{"compound": "C1 Sb1 Zr6", "space_group": "R-3, rhombohedral", "method": "PBEsol", "bulk resistivity at room temperature [micro-ohm cm]": 98.8}
{"compound": "Pt1 Te2 Ti6", "space_group": "P-62m, hexagonal", "method": "r2SCAN", "bulk resistivity at room temperature [micro-ohm cm]": 61.5}
{"compound": "Sc2AsSe", "space_group": "P63/mmc", "system": "on the lattice of Sc2AsTe", "method": "PBEsol", "bulk resistivity at room temperature [micro-ohm cm]": 35.2}
{"compound": "Al5 Ir1 Ti1", "space_group": "P4/mmm, tetragonal", "method": "r2SCAN", "bulk resistivity at room temperature [micro-ohm cm]": 19.1}
{"compound": "Mo1 Ti3", "space_group": "Immm, orthorhombic", "method": "PBEsol", "bulk resistivity at room temperature [micro-ohm cm]": 48.4}
{"compound": "Al3 Ca1 Cu2", "space_group": "P6/mmm, hexagonal", "method": "r2SCAN", "bulk resistivity at room temperature [micro-ohm cm]": 8.7}
{"compound": "C1 Nb1 Sn1 Ti1", "space_group": "P63mc, hexagonal", "system": "same cell size and shape as TiNbGaC", "method": "PBEsol", "bulk resistivity at room temperature [micro-ohm cm]": 15.9}
{"compound": "In3 Ir2 Zr3", "space_group": "P-62m, hexagonal", "method": "r2SCAN", "bulk resistivity at room temperature [micro-ohm cm]": 27.6}
{"compound": "Al1 Cu1 V1", "space_group": "I4mm, tetragonal", "method": "PBEsol", "bulk resistivity at room temperature [micro-ohm cm]": 25.6}
{"compound": "C1 Ga1 Ti2", "space_group": "R3m, rhombohedral", "method": "r2SCAN", "bulk resistivity at room temperature [micro-ohm cm]": 15.1}
{"compound": "Mo1 Ru1", "space_group": "P-6m2, hexagonal", "method": "r2SCAN", "bulk resistivity at room temperature [micro-ohm cm]": 17.8}
{"compound": "MgZnAl", "space_group": "F-43m", "method": "PBEsol", "bulk resistivity at room temperature [micro-ohm cm]": 5.5}
{"compound": "Ba1 Zn1", "space_group": "R-3m, rhombohedral", "method": "PBEsol", "bulk resistivity at room temperature [micro-ohm cm]": 41.4}
{"compound": "C1 N3 Ti1 W3", "space_group": "Pmm2, orthorhombic", "method": "r2SCAN", "bulk resistivity at room temperature [micro-ohm cm]": 23.7}
{"compound": "Ag1 O2 Pd1", "space_group": "Pmmm, orthorhombic", "method": "PBEsol", "bulk resistivity at room temperature [micro-ohm cm]": 34.1}
{"compound": "In1 Ir3", "space_group": "I4/mmm, tetragonal", "method": "r2SCAN", "bulk resistivity at room temperature [micro-ohm cm]": 34.0}